trigonal TiNpNaO₆ (P-31c, No. 163) was studied in r²SCAN shifted to the HSE06 gap with spin–orbit coupling, where its photon energy at which the direct absorption coefficient reaches 1 μm⁻¹ equals 2.82 eV, its calculated absorption onset energy minus bandgap equals 0.06 eV, its photon energy at which the direct absorption coefficient reaches 10 μm⁻¹ equals 3.83 eV, its linear absorption coefficient (direct transitions, 589 nm) equals 0.00 per μm and its limiting efficiency of a 0.5-micrometre-thick solar cell based on the direct absorption spectrum equals 6.3 %.
orthorhombic AgLi₃S₂ (Ibam, No. 72) was studied in r²SCAN shifted to the HSE06 gap, where its photon energy at which the direct absorption coefficient reaches 1 μm⁻¹ equals 3.75 eV, its calculated absorption onset energy minus bandgap equals 0.57 eV, its photon energy at which the direct absorption coefficient reaches 10 μm⁻¹ equals 4.24 eV, its linear absorption coefficient (direct transitions, 589 nm) equals 0.00 per μm and its limiting efficiency of a 0.5-micrometre-thick solar cell based on the direct absorption spectrum equals 1.0 %.
orthorhombic V₃K₅F₁₄ (Cccm, No. 66) was studied in r²SCAN+U shifted to the HSE06 gap, where its photon energy at which the direct absorption coefficient reaches 1 μm⁻¹ equals 3.63 eV, its calculated absorption onset energy minus bandgap equals 0.23 eV, its photon energy at which the direct absorption coefficient reaches 10 μm⁻¹ equals 3.67 eV, its linear absorption coefficient (direct transitions, 589 nm) equals 0.00 per μm and its limiting efficiency of a 0.5-micrometre-thick solar cell based on the direct absorption spectrum equals 0.5 %.
Within r²SCAN shifted to the HSE06 gap, orthorhombic KSi₂N₃ (Cmc2₁, No. 36) is found to have a photon energy at which the direct absorption coefficient reaches 1 μm⁻¹ of 5.61 eV, a calculated absorption onset energy minus bandgap of 0.55 eV, a photon energy at which the direct absorption coefficient reaches 10 μm⁻¹ of 6.04 eV, a linear absorption coefficient (direct transitions, 589 nm) of 0.00 per μm and a limiting efficiency of a 0.5-micrometre-thick solar cell based on the direct absorption spectrum of 0.0 %.
orthorhombic PdP₂O₆ (Pmna, No. 53) was studied in r²SCAN shifted to the HSE06 gap, where its photon energy at which the direct absorption coefficient reaches 1 μm⁻¹ equals 4.21 eV, its calculated absorption onset energy minus bandgap equals 0.24 eV, its photon energy at which the direct absorption coefficient reaches 10 μm⁻¹ equals 6.02 eV, its linear absorption coefficient (direct transitions, 589 nm) equals 0.00 per μm and its limiting efficiency of a 0.5-micrometre-thick solar cell based on the direct absorption spectrum equals 0.0 %.
Within r²SCAN+rVV10 shifted to the HSE06 gap, triclinic C₄H₁₂F₃FeN₂O₄S (P-1, No. 2) is found to have a photon energy at which the direct absorption coefficient reaches 1 μm⁻¹ of 4.20 eV, a calculated absorption onset energy minus bandgap of 0.21 eV, a photon energy at which the direct absorption coefficient reaches 10 μm⁻¹ of 4.59 eV, a linear absorption coefficient (direct transitions, 589 nm) of 0.00 per μm and a limiting efficiency of a 0.5-micrometre-thick solar cell based on the direct absorption spectrum of 0.0 %.
Within r²SCAN shifted to the HSE06 gap, monoclinic SnTiF₆ (C2/c, No. 15) is found to have a photon energy at which the direct absorption coefficient reaches 1 μm⁻¹ of 4.24 eV, a calculated absorption onset energy minus bandgap of 0.15 eV, a photon energy at which the direct absorption coefficient reaches 10 μm⁻¹ of 4.38 eV, a linear absorption coefficient (direct transitions, 589 nm) of 0.00 per μm and a limiting efficiency of a 0.5-micrometre-thick solar cell based on the direct absorption spectrum of 0.0 %.
monoclinic Na₂BrO₆Cl (P2₁, No. 4) was studied in r²SCAN shifted to the HSE06 gap, where its photon energy at which the direct absorption coefficient reaches 1 μm⁻¹ equals 6.54 eV, its calculated absorption onset energy minus bandgap equals 0.02 eV, its photon energy at which the direct absorption coefficient reaches 10 μm⁻¹ equals 6.57 eV, its linear absorption coefficient (direct transitions, 589 nm) equals 0.00 per μm and its limiting efficiency of a 0.5-micrometre-thick solar cell based on the direct absorption spectrum equals 0.0 %.